Within r²SCAN, YNi3Zn9 (C2/m) is found to have a resistivity × MFP, worst axis of 15.1 ×10⁻¹⁶ Ω m².
Within r²SCAN, monoclinic hafnium molybdate (C2/c) is found to have a computed derivative of the smallest direct gap with respect to ln V of -1.26 eV and a bulk modulus B of 98.3 GPa.